First-principles data

monoclinic Nb₂TaHf₃C₆ (space group No. 12), (010) surface, 4.8 Å thick film by DFT-PBEsol => vacuum work function 3.80 eV
monoclinic Al₂Sc₃YN₆ (space group No. 10), V_Al (q = 0) center, calculated in a cell of 24 atoms by DFT (r2SCAN) => highest spin moment of any atom 0.508 Bohr magnetons
rhombohedral GaF₃, Hᵢ (q = 0) center, calculated in a cell of 32 atoms by SCAN => theoretical largest gap near E_F 5.507 eV, theoretical HOMO-LUMO energy gap ΔE_HL 0.000 eV [experiment: undoped GaF3 (R-3c): band gap 9.8 eV]
Ta2Ru3Al (space group P4/mmm) by MACE-MPA-0 (machine-learned potential) => atomic volume 15.1 Å³ per atom
tetragonal MnNb₈ (space group No. 139), (100) surface, 14.5 Å thick film by r²SCAN+rVV10 => vacuum work function 3.85 eV
tetragonal SnZnCu₂S₄ (space group No. 82), Au_Sn center, 1 out of 4 by TM (remark: doubtful: it includes the strain energy of another functional's geometry) => substitution energy E_sub 2.31 eV
trigonal Sn₂Zn₂SrBa (space group No. 164), (11-20) surface, 4.6 Å thick film by optPBE-vdW (remark: doubtful: it includes the strain energy of another functional's geometry) => γ_surf 0.73 J/m^2
hexagonal Pt₂B (space group No. 194), Cl_B center, 1 out of 8 by DFT (r2SCAN) => substitution energy E_sub 3.52 eV
In7P4Sb3 (space group P1) by MS0 => theoretical HOMO-LUMO energy gap ΔE_HL 0.000 eV
low-cristobalite AlPO₄, (110) surface, 10.2 Å thick film by LAK => EA 2.61 eV
NbMoN2 (space group P63/mmc), (11-20) surface, 4.3 Å film by DFT (LDA) => vacuum work function 3.87 eV
cubic AlCuNiTi (space group No. 216), (110) surface, 4.2 Å thick film by DFT (LDA) => vacuum work function 4.61 eV
hexagonal NbWS₄ (space group No. 187), Re_Nb center, 1 out of 4 by SevenNet-l3i5 (machine-learned potential) (remark: doubtful: it includes the strain energy of another functional's geometry) => substitution energy E_sub 1.56 eV
Zr3TiNi8 (space group Immm) by DFT (r2SCAN) => E_form -0.34 eV/atom
Ba3SrPt3 (space group R-3), (11-20) surface, 9.3 Å film by DFT (r2SCAN) => N(E) within ~0.2 eV of E_F 0.500 states/eV per atom
orthorhombic Ag₂CoSc₃ (space group No. 65) by DFT (LDA) => N(E) within ~0.4 eV of E_F 0.813 states/eV per atom